- LaPtSn (P-62m), wavelength: 633, thickness: 10: r²SCAN, from the optical spectrum Drude plasma energy ħω_p 2.09 eV
- ordered Ba1.5Sr0.5Pd (P-3m1), wavelength: 633, thickness: 200: PBEsol, from the optical spectrum Drude plasma energy ħω_p 1.92 eV